Compound	Symmetry	Case	Theory	Remark	Result
Mg₂Y₃In	P3̄m1	-	vdW-DF-cx	-	formation energy per atom -0.3 eV atom⁻¹
ZrTi₂Si₂	P4/mbm	-1% uniaxial strain along [001]	r2SCAN meta-GGA	-	mean density of states in a window of roughly ±0.2 eV centred on EF 0.740 states/eV per atom; E(ε) − E(0) 0.835 meV/atom; uniaxial normal stress (compression negative) -1.436 GPa
MgMnRhPt	F4̄3m	-	GGA-PBEsol	without LO-TO splitting	highest optical phonon frequency at Γ 321 1/cm
Rb₄WO₅	I4	-	GGA-PBEsol	-	CBM effective mass 0.56 mₑ
KCrOsO₆	P312	-	DFT-LDA	-	net magnetization 0.2 μ_B/atom
Bi₂TeO₆	Cmce	at 9 GPa	GGA-PBEsol	-	hole conductivity effective mass (directional harmonic mean) 4.105 mₑ; median optical excitation energy 6.792 eV
Cs2CuNiCl6	P-3m1	on the lattice of Rb2CuNiCl6	HSE12s	-	largest local spin magnetic moment μ_spin 1.723 μ_B
La2FeCoO6	R-3	-2.25% uniaxial strain along [0001]	BLYP	-	largest local spin magnetic moment μ_spin 3.537 μ_B
SeO2	P212121	-	r2SCAN0	-	calculated direct band gap 5.863 eV
BeCu₃O₄	P4̄3m	-	r2SCAN meta-GGA	-	mean density of states in a window of roughly ±0.2 eV centred on EF 0.654 states/eV per atom
ordered Rb₀.₅K₀.₅HSO₃	P1	-3% uniaxial strain along [001]	GGA-PBEsol	-	E(ε) − E(0) 1.378 meV/atom; uniaxial normal stress (compression negative) -0.863 GPa
C₁₀H₁₄O₄Pt	P1̄	-	r2SCAN+rVV10	-	lowest optical phonon frequency at Γ (imaginary shown as negative) 59.62 1/cm